Computed values

[PBEsol] hexagonal Fe3Sc2Si in P63/mmc: shear modulus G = 90 GPa, Young's modulus (Y) = 225 GPa
[G0W0@r²SCAN (with r²SCAN's spin-orbit coupling added)] cubic LaCa3As3 in P213: calculated direct QP gap (G₀W₀+SOC) = 1.88 eV, calculated energy of the minimum direct gap above Eg in G₀W₀ with SO coupling = 0.03 eV
[r²SCAN linear response, Monte Carlo] orthorhombic lanthanum cuprate in Cmce: Néel temperature from linear-response theory = 239 K; vs lab value: Néel temperature 300 K (orthorhombic)
[r²SCAN+U] orthorhombic ZrFe2O5 in Cmcm: crystal density = 4.73 g/cm3
[r²SCAN+U] gillespite I (FeBaSi4O10) (remark: the magnetic order is undecided): magnetization M = 0.25 μB/atom
[HSE06] tetragonal BiMgSrNaSe in P4/nmm: calculated band gap Eg = 1.29 eV
[r²SCAN] cubic Os2ScSb in Fm-3m: crystal density = 14.01 g/cm3, formation energy with respect to competing phases = 351 meV/atom, cohesive energy = 5.91 eV per atom, N(EF) = 0.01 per eV per atom
[r²SCAN] monoclinic BiSr3O5 in P21/m: E_form = -2.41 eV per atom
[r²SCAN+U] BaCr2RuO6 in Cmcm (remark: the magnetic order is undecided): magnetization M = 0.40 μB/atom
[r²SCAN] cubic Ir8Co8Sc6Si7 in Fm-3m: cell volume per atom = 13.8 Å³/atom
[AMSET (on r²SCAN's bands)] tetragonal InNaTe2 in I-42d, light: 520, lifetime: 1, gap: HSE06, bands: semilocal: electron drift mobility in the PV cell = 94.5 cm² V⁻¹ s⁻¹, μp in the cell = 24.6 cm² V⁻¹ s⁻¹
[r²SCAN] NaSrNbVO6 in P21, (102) surface: surface energy γ = 0.86 J m-2
[r²SCAN] orthorhombic Al2ZnNaN3 in Pbam: magnetization M = 0.00 μB/atom
[r²SCAN+U] orthorhombic Cu2LiO2 in Pnma: crystal density = 5.50 g/cm3, formation energy with respect to competing phases = -20 meV/atom
[r²SCAN+rVV10] tetragonal tantalum tetratelluride in P4/nbm (remark: the magnetic order is undecided): magnetization M = 0.05 μB/atom
[r²SCAN] tetragonal B2S in I41/amd: shear modulus G = 186 GPa, Young's modulus (Y) = 404 GPa